First-principles data

r2SCAN meta-GGA gives B4C (Cm) an electronic permittivity by r2SCAN of 6.78.
r2SCAN meta-GGA predicts that wurtzite OZn (P6_3mc) has an electronic permittivity by r2SCAN of 4.37. Experimentally, OZn (P63mc) has an electronic permittivity of 3.72.
r2SCAN meta-GGA predicts that CdCu2Se2SiTe2 (Fmm2) has an electronic permittivity by r2SCAN of 9.74.
r2SCAN meta-GGA predicts that InAsO4 (P21/c) has an electronic permittivity by r2SCAN of 4.44.